{"compound": "MnP-type nickel monosilicide", "system": "(100) surface, 10.4 Å thin film", "method": "vdW-DF-C09", "remark": "doubtful: it includes the strain energy of another functional's geometry", "surface energy γ [J/m²]": 2.68}
{"compound": "columbium", "space_group": "Im-3m, cubic", "system": "(311) surface, 4.0 Å thin film", "observed": "Nb (Im-3m): mean surface energy 2.1 J/m² (high temperature, printed temperature unit doubtful)", "method": "DFT (PBEsol)", "surface energy γ [J/m²]": 2.67}
{"compound": "hcp rhenium", "space_group": "P63/mmc, hexagonal", "system": "(11-20) surface, 5.5 Å thin film", "method": "DFT (PBEsol)", "remark": "doubtful: it includes the strain energy of another functional's geometry", "surface energy γ [J/m²]": 3.91}
{"compound": "Ga5PAs4", "space_group": "R3m, rhombohedral", "system": "(11-20) surface, 7.9 Å thin film", "method": "DFT (PBEsol)", "surface energy γ [J/m²]": 0.70}
{"compound": "ThCr2Si2-type SrCo2P2", "space_group": "I4/mmm, tetragonal", "system": "(101) surface, 10.6 Å thin film", "method": "MACE-MPA-0 (machine-learned potential)", "surface energy γ [J/m²]": 1.19}
{"compound": "trinickel silicide", "space_group": "Pm-3m, cubic", "system": "(111) surface, 8.1 Å thin film", "method": "DFT (PBEsol)", "remark": "doubtful: it includes the strain energy of another functional's geometry", "surface energy γ [J/m²]": 2.27}
{"compound": "EuIn2Bi2", "space_group": "P-3m1, trigonal", "system": "(10-10) surface, 4.6 Å thin film", "method": "PET-OMat-S (machine-learned potential)", "surface energy γ [J/m²]": 0.49}
{"compound": "rock-salt caesium iodide", "system": "(110) surface, 5.4 Å thin film", "method": "PBE+D3(BJ)", "remark": "doubtful: it includes the strain energy of another functional's geometry", "surface energy γ [J/m²]": 0.19}
{"compound": "NbWC", "space_group": "P3m1, trigonal", "system": "(11-20) surface, 7.7 Å thin film", "method": "MACE-MPA-0 (machine-learned potential)", "surface energy γ [J/m²]": 2.75}
{"compound": "Sc2GaN3", "space_group": "Cmc21, orthorhombic", "system": "(100) surface, 5.4 Å thin film", "method": "DFT (PBEsol)", "surface energy γ [J/m²]": 1.59}
{"compound": "RbMo3Te3", "space_group": "P63/m", "system": "(0001) surface, 9.1 Å film", "method": "DFT (PBEsol)", "surface energy γ [J/m²]": 0.82}
{"compound": "PtMn", "space_group": "P4/mmm, tetragonal", "system": "(110) surface, 10.1 Å thin film", "method": "DFT (PBEsol)", "remark": "not the ground state", "surface energy γ [J/m²]": 2.08}
{"compound": "zinc-blende AlAs", "space_group": "F-43m", "system": "(110) surface, 18.1 Å film", "method": "PET-OMAD-S (machine-learned potential)", "surface energy γ [J/m²]": 0.79}
{"compound": "Ti3Nb", "space_group": "I4/mmm, tetragonal", "system": "(100) surface, 7.8 Å thin film", "method": "PET-OMAD-S (machine-learned potential)", "surface energy γ [J/m²]": 1.71}
{"compound": "rock-salt zirconium(III) nitride", "system": "(001) surface, 6.9 Å thin film", "method": "DFT (PBE)", "surface energy γ [J/m²]": 1.38}
{"compound": "indium monoantimonide-I", "system": "(110) surface, 14.1 Å thin film", "method": "DFT (PBE)", "surface energy γ [J/m²]": 0.35}
{"compound": "TiCu2", "space_group": "Cmcm, orthorhombic", "system": "(001) surface, 4.4 Å thin film", "method": "EAM (force field)", "remark": "doubtful", "surface energy γ [J/m²]": 1.57}
{"compound": "MnP-type molybdenum monoarsenide", "system": "(001) surface, 12.8 Å thin film", "method": "PW91", "remark": "doubtful: it includes the strain energy of another functional's geometry", "surface energy γ [J/m²]": 1.71}
{"compound": "RbBiO2", "space_group": "C2/c, monoclinic", "system": "(001) surface, 12.6 Å thin film", "method": "r2SCAN+D3(BJ)", "surface energy γ [J/m²]": 0.46}
{"compound": "PdNiBi2", "space_group": "P-3m1, trigonal", "system": "(11-20) surface, 6.4 Å thin film", "method": "DFT (PBE)", "surface energy γ [J/m²]": 0.76}
{"compound": "CoNi2Si6", "space_group": "I4/mmm", "system": "(100) surface, 7.6 Å film", "method": "SevenNet-l3i5 (machine-learned potential)", "surface energy γ [J/m²]": 1.27}
{"compound": "cubic dimagnesium germanide", "system": "(311) surface, 13.4 Å thin film", "method": "LAK", "remark": "doubtful: it includes the strain energy of another functional's geometry", "surface energy γ [J/m²]": 1.23}
{"compound": "corundum-type dititanium trioxide", "system": "(0001) surface, 9.3 Å thin film", "method": "RPBE", "surface energy γ [J/m²]": 1.39}
{"compound": "Li2SnN2", "space_group": "P-3m1, trigonal", "system": "(11-20) surface, 9.8 Å thin film", "method": "rVV10", "remark": "doubtful: it includes the strain energy of another functional's geometry", "surface energy γ [J/m²]": 1.51}
{"compound": "BaSrBi", "space_group": "Imm2, orthorhombic", "system": "(010) surface, 5.3 Å thin film", "method": "DFT (PBEsol)", "remark": "doubtful: it includes the strain energy of another functional's geometry", "surface energy γ [J/m²]": 0.38}
{"compound": "TiFeB2", "space_group": "Pmn21, orthorhombic", "system": "(110) surface, 8.0 Å thin film", "method": "SevenNet-l3i5 (machine-learned potential)", "remark": "not the ground state", "surface energy γ [J/m²]": 2.50}
{"compound": "NbMn", "space_group": "R-3m, rhombohedral", "system": "(10-10) surface, 5.2 Å thin film", "method": "PET-OMat-S (machine-learned potential)", "surface energy γ [J/m²]": 1.45}
{"compound": "YSc2InAlN5", "space_group": "Imm2, orthorhombic", "system": "(010) surface, 4.6 Å thin film", "method": "PET-OMat-S (machine-learned potential)", "surface energy γ [J/m²]": 0.80}
{"compound": "rock-salt hafnium(IV) carbide", "space_group": "Fm-3m, cubic", "system": "(110) surface, 8.1 Å thin film", "observed": "HfC (phase not stated): mean surface energy 2.13 J/m² (1723 K, multiphase equilibrium)", "method": "LDA (VWN)", "remark": "doubtful: it includes the strain energy of another functional's geometry", "surface energy γ [J/m²]": 4.08}
{"compound": "half-Heusler TiNiSi", "system": "(110) surface, 5.9 Å thin film", "method": "MACE-MPA-0+D3(BJ) (machine-learned potential)", "surface energy γ [J/m²]": 2.66}
{"compound": "rutile TiO2", "space_group": "P42/mnm", "system": "(001) surface, 8.9 Å film", "observed": "TiO2 (rutile, P42/mnm): mean surface energy 2.2 J/m² (surface enthalpy)", "method": "rigid-ion Morse (force field)", "surface energy γ [J/m²]": 2.10}
{"compound": "hexagonal indium mononitride", "system": "(10-10) surface, 9.2 Å thin film", "method": "CHGNet 0.3.0 (machine-learned potential)", "surface energy γ [J/m²]": 0.65}